Calculated properties

[LC-ωPBE-D3(BJ)/SMD//B3LYP-D4] the aqueous cleavage of the Si-O bond of SiF3-OSO2OH (a cluster model of SiO2 in sulfuric acid) by F⁻, 3 further explicit waters, etchant at 1 mol/L, associative path (remark: this method missed its lab check; in ωB97M-V/SMD it lies below a neighboring minimum, so is no barrier from that side): Gibbs free energy change at 25 °C from the separated reactants to the third transition state (2 H transfers) = -112.0 kJ/mol
[ωB97M-V/C-PCM//B3LYP-D4] the aqueous cleavage of the Si-N bond of Si(OH)2F-NHSiH3 (a cluster model of silicon nitride) by F⁻, 3 further explicit waters, etchant at 1 mol/L, associative path (remark: this method missed its lab check; in ωB97M-V/SMD it lies below a neighboring minimum, so is no barrier from that side): G_rel of the 3rd TS (H transfer, T = 25 °C, zero at separated reactants) = 42.8 kJ/mol, free energy of the Si–N bond-breaking transition state TS4 relative to the isolated reactants at 25 °C = 30.3 kJ/mol
[ωB97M-V/C-PCM//B3LYP-D4] aqueous-phase Si–O bond scission in the SiO2 cluster model SiF3-OSi(OH)3 by HF in the presence of HCl, reactants plus 3 explicit H2O, preformed etchant complex conc. 1 M, associative mechanism (remark: this method missed its lab check; in ωB97M-V/SMD it lies below a neighboring minimum, so is no barrier from that side): G_rel of the 3rd TS (H transfer, T = 25 °C, zero at separated reactants) = 28.1 kJ/mol
[ωB97M-V/C-PCM//B3LYP-D4] aqueous cleavage of the Si-O bond of Si(OH)3-OH by HF with HCl, reactants plus 3 explicit H2O, preformed etchant complex conc. 1 M, associative mechanism (remark: this method missed its lab check): ΔG(TS3, Si–O cleavage) vs. separated reactants at 25 °C = 13.8 kJ/mol, Gibbs energy ΔG of the post-reactive complex relative to the reactants at infinite separation (25 °C) = -13.2 kJ/mol
[ωB97M-V/C-PCM//B3LYP-D4] wet-etch step in which aqueous HF2⁻ breaks the Ge-O bond of the SiGe oxide model GeF3-OSiH3, 3 added explicit waters, c(etchant) = 1 mol/L, along the associative path (remark: this method missed its lab check; in ωB97M-V/SMD it lies below a neighboring minimum, so is no barrier from that side): G_rel of the 3rd TS (H transfer, T = 25 °C, zero at separated reactants) = -90.8 kJ/mol
[ωB97M-V/SMD//B3LYP-D4] breaking of the Ga-P bond in a cluster model of GaP, Ga(OH)2(H2O)-PH2, on reaction with HF in the aqueous phase, 1 further explicit water, etchant at 1 mol/L, a path on which the metal first binds the new group (remark: this method missed its lab check; in ωB97M-V/SMD it lies below a neighboring minimum, so is no barrier from that side; includes the metal's uptake of water; the metal may hold too few waters): ΔG(TS3, Ga–P cleavage) vs. separated reactants at 25 °C = -13.5 kJ/mol
[ωB97M-V/C-PCM//B3LYP-D4] cleavage of the Si–H bond in the SiH2(GeH3)–H cluster model of SiGe by OH⁻ in aqueous solution, 3 added explicit waters, c(etchant) = 1 mol/L, along the associative path (remark: this method missed its lab check; in ωB97M-V/SMD it lies below a neighboring minimum, so is no barrier from that side): G_rel of the 3rd TS (H transfer, T = 25 °C, zero at separated reactants) = 54.7 kJ/mol
[DLPNO-CCSD(T)/CBS//B3LYP-D4 plus ωB97M-V/SMD solvation] breaking of the Si-O bond in a cluster model of SiO2, Si(OH)2F-OSiH3, on reaction with HF in the aqueous phase, no further explicit waters, etchant at 1 mol/L, associative path (remark: this method missed its lab check; in ωB97M-V/SMD it lies below a neighboring minimum, so is no barrier from that side; the vibrations don't confirm a saddle): ΔG(TS3, Si–O cleavage) vs. separated reactants at 25 °C = 26.5 kJ/mol
[ωB97M-V/SMD//B3LYP-D4] aqueous cleavage of the Sn-O bond of Sn(CH3)(OH)2-OSn(OH)2CH3 (a cluster model of a tin-oxo resist) by HO2⁻ (keeping its O-O bond), 1 M etchant, 3 more waters treated explicitly, bond from the metal to the incoming group forms first (remark: this method missed its lab check; no saddle was found, so a constrained structure stands in for it; includes the metal's uptake of water; the metal may hold too few waters; forms with a further bridge, which can be much lower, were left out): ΔG(TS3, Sn–O cleavage) vs. separated reactants at 25 °C = -11.8 kJ/mol
[r2SCAN-D4/SMD//B3LYP-D4] cleavage of the Si–H bond in the Si(GeH3)2(OH)–H cluster model of SiGe by OH⁻ in aqueous solution, 3 added explicit waters, c(etchant) = 1 mol/L, along the associative path (remark: this method missed its lab check; in ωB97M-V/SMD it lies below a neighboring minimum, so is no barrier from that side): G_rel of the 3rd TS (H transfer, T = 25 °C, zero at separated reactants) = 6.8 kJ/mol
[DLPNO-CCSD(T)/CBS//B3LYP-D4 plus ωB97M-V/SMD solvation] aqueous cleavage of the Si-N bond of Si(SiH3)(NH2)2-NHSiH3 (a cluster model of silicon-rich nitride) by F⁻, 3 added explicit waters, c(etchant) = 1 mol/L, along the associative path (remark: this method missed its lab check; the vibrations don't confirm a saddle): ΔG(TS3, Si–N cleavage) vs. separated reactants at 25 °C = 84.4 kJ/mol
[LC-ωPBE-D3(BJ)/SMD//B3LYP-D4] H3PO4-mediated Si–O cleavage in the SiF3-OAs(OH)2 model of arsenic-doped oxide in aqueous solution, 3 added explicit waters, c(etchant) = 1 mol/L, along the associative path (remark: this method missed its lab check; in ωB97M-V/SMD it lies below a neighboring minimum, so is no barrier from that side; a structure keeps a stray imaginary mode): G_rel of the 3rd TS (H transfer, T = 25 °C, zero at separated reactants) = 16.7 kJ/mol
[PBE0-D3(BJ)/SMD//B3LYP-D4] aqueous cleavage of the Si-Si bond of Si(AsH2)(SiH3)(OH)-SiH3 (a cluster model of silicon with arsenic) by HF2⁻, 3 added explicit waters, c(etchant) = 1 mol/L, along the associative path (remark: this method missed its lab check; in ωB97M-V/SMD it lies below a neighboring minimum, so is no barrier from that side): Gibbs free energy change at 25 °C from the separated reactants to the third transition state (3 H transfers) = 59.8 kJ/mol
[ωB97M-V/SMD//B3LYP-D4] the aqueous cleavage of the Si-N bond of Si(NHSiH3)2(OH)-NHSiH3 (a cluster model of silicon nitride) by water (helped by H2PO4⁻), 3 further explicit waters, etchant at 1 mol/L, associative path (remark: this method missed its lab check; in ωB97M-V/SMD it lies below a neighboring minimum, so is no barrier from that side): ΔG(TS3, Si–N cleavage) vs. separated reactants at 25 °C = 35.3 kJ/mol
[ωB97M-V/SMD//B3LYP-D4] breaking of the Si-O bond in a cluster model of SiO2, Si(OH)3-OSiH3, on reaction with HF in the aqueous phase, 6 added explicit waters, c(etchant) = 1 mol/L, along the associative path (remark: this method missed its lab check; in ωB97M-V/SMD it lies below a neighboring minimum, so is no barrier from that side): ΔG(TS3, Si–O cleavage) vs. separated reactants at 25 °C = 37.0 kJ/mol
[LC-ωPBE-D3(BJ)/SMD//B3LYP-D4] aqueous cleavage of the Ti-N bond of Ti(NH2)3-NHTi(NH2)3 (a cluster model of a nitrogen-rich nitride of Ti) by HF with H3O⁺, 3 additional explicit water molecules, 1 M preassociated etchant, incoming ligand binds to the metal first (remark: this method missed its lab check; the vibrations don't confirm a saddle; includes the metal's uptake of water; the metal may hold too few waters; forms with a further bridge, which can be much lower, were left out): ΔG(TS3, Ti–N cleavage) vs. separated reactants at 25 °C = -478.8 kJ/mol
[r2SCAN-D4/SMD//B3LYP-D4] reaction of the SiO2 model cluster Si(OH)3-OSiH3 with two molecules of HF in water that breaks the Si–O bond, reactants plus 3 explicit H2O, preformed etchant complex conc. 1 M, associative mechanism (remark: this method missed its lab check; in ωB97M-V/SMD it lies below a neighboring minimum, so is no barrier from that side): ΔG(TS3, Si–O cleavage) vs. separated reactants at 25 °C = 39.1 kJ/mol
[r2SCAN-D4/SMD//B3LYP-D4] OH⁻-induced rupture of the Si–H bond of Si(OH)2F-H in aqueous media, 3 added explicit waters, c(etchant) = 1 mol/L, along the associative path (remark: this method missed its lab check; in ωB97M-V/SMD it lies below a neighboring minimum, so is no barrier from that side): G_rel of the 3rd TS (H transfer, T = 25 °C, zero at separated reactants) = -19.9 kJ/mol
[LC-ωPBE-D3(BJ)/SMD//B3LYP-D4] splitting of the SiF-Si bond by HF2⁻ beneath the dimer of a water-solvated nine-atom Si(100) cage with dangling bonds saturated by hydrogen, 3 added explicit waters, c(etchant) = 1 mol/L, along the associative path (remark: this method missed its lab check; no saddle was found, so a constrained structure stands in for it): ΔG(25 °C) for separated reactants → TS3 (H transfer accompanying Si–F formation) = 101.9 kJ/mol
[LC-ωPBE-D3(BJ)/SMD//B3LYP-D4] the aqueous cleavage of the Si-Si bond of SiH(OH)-SiH2 in the ring SiH(OH)(SiH2)3 (a cluster model of amorphous silicon) by HF, 3 further explicit waters, etchant at 1 mol/L, associative path (remark: this method missed its lab check; in ωB97M-V/SMD it lies below a neighboring minimum, so is no barrier from that side): G_rel of the 3rd TS (H transfer, T = 25 °C, zero at separated reactants) = 23.6 kJ/mol
[ωB97M-V/C-PCM//B3LYP-D4] the aqueous cleavage of the Si-O bond of Si(OSiH3)2F-OSiH3 (a cluster model of SiO2) by HF with HCl, 3 further explicit waters, etchant at 1 mol/L, its parts already together, associative path (remark: this method missed its lab check; in ωB97M-V/SMD it lies below a neighboring minimum, so is no barrier from that side): ΔG(TS3, Si–O cleavage) vs. separated reactants at 25 °C = 45.0 kJ/mol
[PBE0-D3(BJ)/SMD//B3LYP-D4] aqueous-phase Si–O bond scission in the SiO2 cluster model Si(OH)2F-OSiH3 by HF in the presence of H3PO4, reactants plus 3 explicit H2O, preformed etchant complex conc. 1 M, associative mechanism (remark: this method missed its lab check; in ωB97M-V/SMD it lies below a neighboring minimum, so is no barrier from that side): ΔG(TS3, Si–O cleavage) vs. separated reactants at 25 °C = 32.4 kJ/mol
[ωB97M-V/SMD//B3LYP-D4] the aqueous cleavage of the Si-O bond of Si(OSiH3)(OH)2-OSiH3 (a cluster model of SiO2) by H3PO4 with H3O⁺, 3 further explicit waters, etchant at 1 mol/L, its parts already together, associative path (remark: this method missed its lab check; in ωB97M-V/SMD it lies below a neighboring minimum, so is no barrier from that side): ΔG(TS3, Si–O cleavage) vs. separated reactants at 25 °C = 64.2 kJ/mol
[ωB97M-V/SMD//B3LYP-D4] aqueous Ge–H oxidation of GeF3-H with peracetic acid as the oxidant, reactants plus 3 explicit H2O, etchant conc. 1 M, multistep oxidative route (remark: this method missed its lab check; probably too high, as this functional overestimates saddles with a long O-O bond): Gibbs energy of the third transition state relative to the separated reactants (Ge-O forms, H-O forms, Ge-H breaks, O-O breaks and 2 H transfers, 25 °C) = 108.2 kJ/mol
[PBE0-D3(BJ)/SMD//B3LYP-D4] the aqueous cleavage of the Si-N bond of Si(CH3)(OH)2-NHSiH3 (a cluster model of SiCN) by F⁻, 3 further explicit waters, etchant at 1 mol/L, associative path (remark: this method missed its lab check; in ωB97M-V/SMD it lies below a neighboring minimum, so is no barrier from that side): Gibbs energy ΔG at 25 °C of transition state 3 (silicon–nitrogen bond cleavage accompanied by hydrogen transfer) referenced to infinitely separated reactants = 67.0 kJ/mol
[LC-ωPBE-D3(BJ)/SMD//B3LYP-D4] aqueous cleavage of the Si-Si bond of SiH(OH)-SiH2 in the ring SiH(OH)(SiH2)4 (a cluster model of amorphous silicon) by HF, 3 added explicit waters, c(etchant) = 1 mol/L, along the associative path (remark: this method missed its lab check; in ωB97M-V/SMD it lies below a neighboring minimum, so is no barrier from that side): G_rel of the 3rd TS (H transfer, T = 25 °C, zero at separated reactants) = 63.6 kJ/mol
[ωB97M-V/SMD//B3LYP-D4] aqueous-phase reaction of HO2⁻ with the silicon cluster model SiH2(SiH3)-SiH3 that breaks the Si–Si bond but not the O–O bond, 3 added explicit waters, c(etchant) = 1 mol/L, along the associative path (remark: this method missed its lab check; in ωB97M-V/SMD it lies below a neighboring minimum, so is no barrier from that side): G_rel of the 3rd TS (H transfer, T = 25 °C, zero at separated reactants) = 51.3 kJ/mol
[ωB97M-V/C-PCM//B3LYP-D4] Si–Si scission by 2 HF(aq) in Si(SiH3)2(OH)-SiH3 (Si cluster model), reactants plus 3 explicit H2O, preformed etchant complex conc. 1 M, associative mechanism (remark: this method missed its lab check; in ωB97M-V/SMD it lies below a neighboring minimum, so is no barrier from that side): Gibbs free energy change at 25 °C from the separated reactants to the third transition state (2 H transfers) = 97.5 kJ/mol
[r2SCAN-D4/SMD//B3LYP-D4] aqueous reaction Si(OH)3-N(SiH3)2 + F⁻ (Si–N cleavage, SiN_x cluster model), 3 added explicit waters, c(etchant) = 1 mol/L, along the associative path (remark: this method missed its lab check; in ωB97M-V/SMD it lies below a neighboring minimum, so is no barrier from that side): Gibbs energy ΔG at 25 °C of transition state 3 (silicon–nitrogen bond cleavage accompanied by hydrogen transfer) referenced to infinitely separated reactants = 65.2 kJ/mol
[ωB97M-V/C-PCM//B3LYP-D4] reaction of the HF2⁻ anion with Ge(OH)2F–OGe(OH)3 (model compound for GeO2) that cleaves the Ge–O linkage in water, 3 added explicit waters, c(etchant) = 1 mol/L, along the associative path (remark: this method missed its lab check; in ωB97M-V/SMD it lies below a neighboring minimum, so is no barrier from that side): G_rel of the 3rd TS (H transfer, T = 25 °C, zero at separated reactants) = -27.0 kJ/mol
[ωB97M-V/C-PCM//B3LYP-D4] the aqueous cleavage of the Ti-N bond of Ti(OH)3-NHTi(OH)3 (a cluster model of the oxidised surface of a nitride of Ti) by NH2OH (by its O), 3 further explicit waters, etchant at 1 mol/L, a path on which the metal first binds the new group (remark: this method missed its lab check; no saddle was found, so a constrained structure stands in for it; includes the metal's uptake of water; the metal may hold too few waters; forms with a further bridge, which can be much lower, were left out): ΔG(TS3, Ti–N cleavage) vs. separated reactants at 25 °C = -5.3 kJ/mol
[r2SCAN-D4/SMD//B3LYP-D4] reaction Ga(OH)2(H2O)-AsH2 + CH3COOH (aq, Ga-As cleavage, GaAs cluster model), 1 M etchant, 3 more waters treated explicitly, bond from the metal to the incoming group forms first (remark: this method missed its lab check; in ωB97M-V/SMD it lies below a neighboring minimum, so is no barrier from that side; includes the metal's uptake of water; the metal may hold too few waters): ΔG(TS3, Ga–As cleavage) vs. separated reactants at 25 °C = 0.5 kJ/mol